First-principles data

gas-phase dissociative electron attachment e⁻ + MoCp(CO)2 → MoCp(CO)⁻ + CO by B2GP-PLYP-D3(BJ)//ωB97X-D3(BJ) (remark: not checked against measurements; a ground state's spin is unsure) -> thermochemical threshold at 0 K 1.57 eV
hexagonal CaZnSn (P63/mmc, No. 194), r2SCAN structure by hybrid DFT (HSE06) (remark: its Fermi surface is small, so slight doping could change this greatly) -> mean Fermi velocity vF 5.90 ×10⁵ m/s
shorted parallel-plate capacitor made of (0001)-oriented WZ GaN and (111)-oriented, silicon-terminated CoSi2 electrodes, 8 cation planes thick, fluorite-type CoSi2 strained to fit the film, abrupt single-domain model, planes counted from the interface that the polarization points away from by r²SCAN+rVV10 (remark: not checked against measurements; an electrode reconstructed) -> average cation Bader charge in cation layer 1 1.61 e, average cation Bader charge in cation layer 2 1.62 e, average cation Bader charge in cation layer 3 1.62 e, average cation Bader charge in cation layer 4 1.62 e, average cation Bader charge in cation layer 5 1.62 e, average cation Bader charge in cation layer 6 1.62 e
gas-phase CH3OH activation by RhCl(PF3)2 through oxidative addition to yield RhH(CH3O)Cl(PF3)2 by PBE0-D3(BJ)//ωB97X-D3(BJ) (remark: the same calculation in ωB97M-V missed its lab check on activation energies) -> 298 K activation enthalpy for the singlet channel measured from the separated-reactant asymptote 66.8 kJ/mol
CCCC adsorbed on Si-terminated IrSi(011) (axes b < a < c) by rev-vdW-DF2 (remark: this method missed its lab check) -> formation energy relative to CH4(g) and H2(g) 8.26 eV
wurtzite AlN with Dy on 4.17% of the cation sites, stress-free, one quasi-random Al46Dy2N48 cell by HSE06 on r²SCAN+rVV10 geometries (remark: this method missed its lab check; 4f levels left out) -> theoretical electronic band gap (counting any defect levels) 5.4 eV
hydroxylated (101) face of α-cristobalite SiO2 with 4.9 OH nm⁻² present as single silanols, band of the O-H stretch of weakly hydrogen-bonded OH bonded to Si (2 modes per cell) at the reacting site before the step O-H* + SiPh(OMe)3 → O-SiPh(OMe)2* + MeOH, 1.6 nm² cell by r²SCAN+rVV10 -> average interatomic distance in the bonds that stretch 0.968 Å, Cartesian force constant of the bonded pair projected onto the bond axis 47.1 eV/Å², length of the H···O hydrogen bond 2.30 Å
pristine (0001) facet of α-phase Al2O3, surface Al atom (bonded to 6 O, and to Si of the adsorbate; 1.2 Å below the adsorbate-free surface's top heavy atom) beside reacted SiBr4 (split into Br3Si (on Al and O) and Br (on Al)), coverage 0.73 per nm² by r²SCAN+rVV10 (remark: other products may be lower) -> length of the shortest aluminum–oxygen bond 1.81 Å, longest Al–O bond length 1.94 Å, r(Al_surf–Si_ads) 2.42 Å
amorphous indium gallium zinc oxide with an atomic ratio of In:Ga:Zn = 4:1:1, O atom (bonded to 3 In and 1 Zn; 3.42 Å from the defect) at an O vacancy holding one H (charge -1; as H on metal; the missing O was bonded to 3 In and 1 Zn; nearest metals Ga at 1.7 Å, In at 1.7 Å, In at 2.5 Å, In at 2.9 Å and Zn at 3.2 Å) by HSE06 on r²SCAN geometries (remark: such values missed their lab check; a learned potential made the glass; metals trap two of the electrons, and in HSE06 such forms are almost never as stable as charge +1) -> nuclear quadrupole coupling constant C_Q of ¹⁷O 2.22 MHz
the gas-phase dissociative electron attachment e⁻ + PF5 → PF4 + F⁻ by r²SCAN-D4//ωB97X-D3(BJ) (remark: not checked against measurements) -> thermochemical threshold at 0 K 2.13 eV
4H-SiC, aluminum substituting for carbon (Al(C)), 4H polytype, hexagonal (h) C site, charge +1, 2 unpaired electrons, no free-carrier scattering, 1e20 defects/cm³, 300 K, relaxation-time approximation by r²SCAN + T-matrix and Boltzmann transport (remark: this method missed its lab check on dopants that give free carriers; the defect's scattering is probably a little low; leaves out scattering by the defect's spin or reorientation) -> frequency below which phonons carry 50% of the heat 2.4 THz, phonon MFP Λ at κ_cum/κL = 50% 2400 nm
gas-phase dissociative electron attachment e⁻ + SiMeF3 → SiF3 + CH3⁻ by B2GP-PLYP-D3(BJ)//ωB97X-D3(BJ) (remark: not checked against measurements) -> thermochemical threshold at 0 K 4.32 eV
ZrO2:Pb (Pca2₁, 6.25% cation-site substitution, 3.12% of O sites vacant for charge balance), stress-free, one quasi-random Zr30Pb2O62 cell by r²SCAN+rVV10 (remark: not checked against measurements) -> a-axis lattice constant 5.302 Å, lattice constant b 5.050 Å, unit-cell dimension along the c axis 5.119 Å
a single Cu adatom at a B step (with a triangular microfacet) of Ru(0001) by r²SCAN+rVV10 (remark: the slab's magnetism may be an artefact) -> relative energy of the lower-edge step site (terrace = 0) -0.551 eV
amorphous InGaZnO4, Zn atom (neighbours O at 1.87, 1.91, 1.98 and 2.04 Å; nearest metal Zn at 2.83 Å), defect-free, quenched sample 7 by DFT (r2SCAN) (remark: not checked against measurements; a learned potential made the glass) -> initial-state ΔBE(Zn 1s) vs. the Zn mean in the defect-free film -0.20 eV
the 180° domain wall on (10-10) in wurtzite BeO, the zigzag inversion boundary IDB*, at +4% biaxial strain across the polar axis by DFT (PBEsol) (remark: not checked against measurements) -> domain wall energy 185 mJ/m², DW migration barrier (whole wall, one step) 390.9 mJ/m², polarization difference across the domain wall 225.5 μC/cm2
reaction [SnCl3(H2O)3]⁺ + Cl⁻ ⇌ [SnCl4(H2O)2] + H2O in aqueous solution by ωB97M-V/SMD//B3LYP-D4 with 12 explicit outer waters (remark: this method missed its lab check; the method's mean absolute error on like measurements is 1.8 log units) -> log10 of the association constant at 25 °C -0.6, ΔrG° at 25 °C 3.5 kJ/mol
c-Si, oxygen-nitrogen pair (O(i)–N(i)), charge -1, Cs symmetry, local vibrational mode: the 4th highest of 5 by DFT (r2SCAN) -> harmonic wavenumber 645 cm-1, ω_harm (¹⁶O→¹⁸O at defect O) 639 cm-1
tetragonal MoSi2 (I4/mmm, No. 139), freestanding 0.45 nm (110) film, 2 atomic layers, 300 K, current along [1-1-1] by DFT (r2SCAN) (remark: not checked against measurements) -> ballistic conductance per unit width 4.02 G₀/nm, Sharvin conductance per unit cross section GSh/A 0.688 ×10¹⁵ S/m², ballistic conductance per unit area relative to bulk 5.09, electrical conductivity normalized to the bulk value for the same constant relaxation time 3.22
cyclo[CH(SiH3)CHCHCHCH] adsorbed on Ni/Si-terminated NiSi(111) by rev-vdW-DF2 -> change in zero-point energy upon adsorption 0.02 eV, sum of net atomic Bader charges over the adsorbate -1.89 e, work function change upon adsorption at one adsorbate per 1.16 nm² -0.28 eV, largest harmonic frequency of the adsorbed species 3016 cm-1
gaseous WO2(OH)(OtBu), name: (tert-butoxo)(hydroxo)dioxotungsten by ωB97M-V//ωB97X-D3(BJ) (remark: not checked against measurements) -> IE_v 10.75 eV, IE_ad 9.91 eV, adiabatic electron affinity (AEA) 1.05 eV, vertical detachment energy (VDE) of the anion 2.44 eV
interstitial N atom beneath the RuAl(100) surface with Al termination, the most weakly bound atom of an adsorbed layer of 5.6 N atoms/nm² (4 per cell), with the others left on the surface, most stable site 2.15 to 4.3 Å deep by rev-vdW-DF2 -> lowest of the three vibrational frequencies of N (host atoms fixed) 495 cm-1, N local vibrational mode (LVM) frequency, middle of three, host frozen 507 cm-1, largest of the three nitrogen vibration frequencies in the rigid-lattice approximation 723 cm-1
AlH(CH3) adsorbed on Al-terminated θ-CuAl2(001) precovered with 15.7 Al per nm², 1.46 nm² cell by rev-vdW-DF2 -> shortest Al-Al bond length at the adsorbate/surface interface 2.70 Å, shortest adsorbate-to-substrate H–Al bond distance 1.72 Å, Al–C bond length in the adsorbate 1.98 Å, C–H bond length in the adsorbate 1.10 Å, Al–H bond length in the adsorbate 1.81 Å
gas-phase dissociative electron attachment e⁻ + ZnH(OtBu) → Zn(OtBu) + H⁻ by PBE0-D3(BJ)//ωB97X-D3(BJ) (remark: not checked against measurements) -> thermochemical threshold at 0 K 2.72 eV